r2SCAN gives K4FeOsRu2O12 (R3m) a density of 5.548 g/cm³, a mean distance to the nearest neighbour of 2.066 Å, a lattice constant a of 5.519 Å, a lattice constant c of 27.12 Å, a mean distance from Fe to its 6 nearest neighbours of 2.024 Å and a mean distance from Os to its 6 nearest neighbours of 1.896 Å.
r²SCAN0 gives CdZn6Se3Te4 (R3m) a calculated widest gap near the Fermi level of 1.950 eV and a calculated gap between filled and empty levels of 1.950 eV.